Computed values

Calculations on the reaction CHCCHC* → 2 CHC* on Ni/Si-terminated NiSi(010) (axes b < a < c) with r²SCAN+rVV10//rev-vdW-DF2 (remark: not checked against measurements; the surface itself rearranges) yield a reaction energy E_rxn, non-interacting separate adsorbates of 0.36 eV.
Calculations on vanadium substituting for Si next to F substituting for C in 4H-SiC (4H polytype, charge +2, spin 1, on the hexagonal site of C and the quasi-cubic site of Si, about C1 symmetry, nucleus: F with 1 Si at 1.86 Å and 1 V at 2.06 Å, part of the defect, 2.06 Å from the atom with the most spin) with DD-PBE0 on HSE06 geometries yield a ¹⁹F isotropic hfc constant of 12.3 MHz, an anisotropic ¹⁹F hyperfine constant b (A∥ = a + 2b) of -8.70 MHz and a spin density integrated over the atom's Voronoi cell of 0.052 electrons.
Calculations on a nearest-neighbor Zn_{In}–Mo_{In} pair in bixbyite In2O3 (charge +2, on the In site with 6 O at 2.13 to 2.23 Å, atom: O with 1 Mo at 1.81 Å and 2 In at 2.38 Å, 1.8 Å from the defect) with r2SCAN yield a net Bader charge on O in the ground state of -1.07 e and a change in O Bader charge relative to the perfect crystal of 0.22 e.
Calculations on a nearest-neighbor Zr_{Si}–Zr_{Si} pair in alpha-quartz SiO2 (P3_221) (charge +1, spin 1/2, about C1 symmetry, nucleus: O with 1 Si at 1.62 Å and 1 Zr at 1.93 Å, 2.47 Å from the atom with the most spin) with HSE06 yield an a_iso(¹⁷O) of -19.3 MHz, an anisotropic ¹⁷O hyperfine coupling constant b (A∥ = a + 2b) of -11.6 MHz, a ¹⁷O NQCC of -2.62 MHz, a η of 0.08, a spin density integrated over the atom's Voronoi cell of 0.064 electrons and a N_s↑ − N_s↓ in the atom's PAW sphere of 0.003 electrons.
Calculations on a nearest-neighbor Al_{Si}–Al_{Si} pair in sinoite (Si2N2O) (charge -1, spin 1/2, about C1 symmetry, nucleus: Al with 1 O at 1.70 Å and 3 N at 1.81 to 1.87 Å, part of the defect, 1.87 Å from the atom with the most spin) with HSE06 (remark: the isotropic part lacks core polarization) yield a smallest-magnitude principal value of the ²⁷Al hyperfine tensor of -21.6 MHz, a ²⁷Al principal hyperfine constant A_ii (middle in magnitude) of -22.9 MHz and a principal ²⁷Al hyperfine coupling of largest magnitude of -23.4 MHz.
With r²SCAN ΔSCF on r²SCAN+rVV10 geometries, we obtain for a Cl atom (bonded to 2 Ga of the surface) of reacted HfCl4 (split into Cl3Hf (on F and Ga) and Cl (on Ga)) on fluorinated β-Ga2O3(010), with 2.9 terminal F and 8.7 bridging F per nm² (coverage 0.73 per nm²) (remark: its lab check passed, but had no case like this; the surface is metastable, as it has a lower form; other products may be lower) a Cl 2p3/2 binding energy (referenced to the vacuum level of the adsorbate-free surface, calibrated to one measured line) of 205.97 eV.
With LC-ωPBE-D3(BJ)/SMD//B3LYP-D4, we obtain for the Si-O bond cleavage of Si(OH)3-OH by aqueous OH⁻ (no added explicit waters, c(etchant) = 1 mol dm⁻³, via an associative pathway) (remark: this method missed its lab check; with so few waters the barrier may be far off) a free energy of activation ΔG_act (25 °C, max. rise from reactants or any prior minimum) of 59.4 kJ/mol and a log10(k_Eyring/s⁻¹) per bond at 25 °C with 1 mol/L etchant of 2.4.
With HISS, we obtain for interstitial oxygen near the interfaces of a HfO2/SiO2 bilayer dielectric on Si(110) (0.4 Å into the Si from interface 1, the upper (110) face of Si against SiO2, bonded to 2 Si at charge 0, bonded to 2 Si at charge -2, Fermi level at the VBM of Si, against O2 molecules) (remark: one site in one model; its depth differs with its charge; not checked against measurements) a ΔH_f (q = -2) of 0.51 eV.